DFT results

Al2Cu in No. 140, unsupported (101) film with a thickness of 0.37 nm, made, [010] transport at 300 K, 6 atomic layers, two Al-terminated surfaces with an as-cut outer Al–Cu interlayer distance of 0.34 Å
functional: r2SCAN
remark: not checked against measurements
ballistic conductance per unit width: 4.21 G₀/nm
Sharvin conductance per unit cross section GSh/A: 0.872 ×10¹⁵ S/m²
ballistic conductance per area normalized to the bulk value: 0.939
fraction of bulk conductivity at the same constant scattering time: 0.628

Sc-doped t-HfO2 (P42/nmc) with 6.25% cation substitution, 1.56% charge-compensating and 1.56% uncompensated O vacancies per O site, stress-free, Hf30Sc2O62 SQS supercell, one configuration
functional: r2SCAN
remark: not checked against measurements; the tetragonal cell is distorted, and is tetragonal only on average
smallest pseudocubic lattice constant: 5.061 Å
intermediate pseudo-cubic cell parameter: 5.094 Å
max(apc, bpc, cpc): 5.171 Å

gallium zinc oxide (amorphous, 2 Ga per 1 Zn), O atom (bonded to 3 Ga; 2.59 Å from the defect) at an O vacancy (charge 0; the missing O was bonded to 1 Ga and 2 Zn; nearest metals Zn at 1.3 Å, Ga at 1.8 Å, Zn at 2.8 Å, Ga at 3.0 Å and Zn at 3.1 Å)
functional: HSE06 on r2SCAN geometries
remark: such values missed their lab check; a learned potential made the glass; includes a lasting rearrangement of the glass
NQCC C_Q for ¹⁷O: 5.19 MHz

surface step (CH3)3CN* + O* → CH3C(CH2)(CH3)N* + OH* on the (111) face of molybdenum
functional: harmonic transition-state theory on optB88-vdW//rev-vdW-DF2
remark: the same calculation in rev-vdW-DF2 missed its lab check on barriers
log10 of the forward reaction rate per site in s⁻¹ at unit coverages and 200 °C: 2.5
log10 of the forward reaction rate per site in s⁻¹ at unit coverages and 300 °C: 4.2
log10 of the forward reaction rate per site in s⁻¹ at unit coverages and 400 °C: 5.4
log10(k_rev/s⁻¹) at 300 °C, per site at unit coverages: 8.0

Cl + I system (two neutral atoms in free space), head-on impact, CM-frame energies, lowest electronic state obtained
functional: scalar-relativistic LDA
remark: not checked against measurements
distance of closest approach r0 at E = 1000 eV: 0.590 Å
distance of closest approach r0 at E = 3000 eV: 0.3972 Å

electron-impact fragmentation of ZrOI2 gas into the cation ZrI2⁺ and the atomic anion O⁻
functional: r2SCAN-D4//ωB97X-D3(BJ)
remark: not checked against measurements
0 K thermochemical limit for the reaction: 13.08 eV

rutile (O2Ti), interstitial palladium atom
functional: DD-RSH-CAM
remark: a further charge may be stable; a lower state may be missing; this method missed its lab check
highest stable charge state: 4 e
lower end of the stable charge-state range: 0.00 e

zinc-blende AsGa, interstitial nitrogen atom, charge 0, spin 1/2, about C2v symmetry, nucleus: Ga with 4 As at 2.43 to 2.45 Å, 5.8 Å from the atom with the most spin, mean of 4 alike
functional: HSE06
Voronoi spin population of the atom: 0.008 electrons
spin-up minus spin-down s occupation in the atom's PAW sphere: 0.002 electrons
p contribution to the site's PAW-sphere spin magnetisation: 0.006 electrons

wurtzite AlN, aluminum monovacancy, net magnetization 1 μB (q = -2), 0 μB (q = -3), metastable geometry for q = -2
functional: r2SCAN
remark: such values missed their lab check
energy released on relaxing charge state -2 from the equilibrium geometry of charge state -3 to its own: 0.44 eV
Huang–Rhys factor on the q = -2 potential energy surface, starting from the q = -3 structure: 7.0
effective phonon frequency ħΩ for charge state -2 in the -2/-3 configuration coordinate diagram: 46 meV
energy released on relaxing charge state -3 from the equilibrium geometry of charge state -2 to its own: 0.69 eV
Huang–Rhys factor on the q = -3 potential energy surface, starting from the q = -2 structure: 11
effective phonon frequency ħΩ for charge state -3 in the -2/-3 configuration coordinate diagram: 55 meV

gaseous MoCl2(CO)2, name: dicarbonyldichloromolybdenum
functional: r2SCAN-D4//ωB97X-D3(BJ)
remark: not checked against measurements
VIE: 8.69 eV
IP_ad: 8.47 eV
electron affinity at the fixed neutral geometry: 2.37 eV
adiabatic electron affinity: 2.83 eV
first VDE of the corresponding monoanion: 3.13 eV

wz-AlN:Ca,Ti with 8.33% Ca and 8.33% Ti as percentages of all cation sites, (0001)-oriented film at +3% biaxial strain, single Al40Ca4Ti4N48 special quasirandom structure
functional: LDA
remark: the same calculation in HSE06 missed its lab check
computed electronic band gap (counting any defect levels): 1.68 eV

gas-phase dissociation InF3(OMe2)⁻ (in loosely held pieces) → InF2(OMe2) + F⁻
functional: ωB97M-V//ωB97X-D3(BJ)
remark: not checked against measurements
reaction energy for dissociation at 0 K: 2.96 eV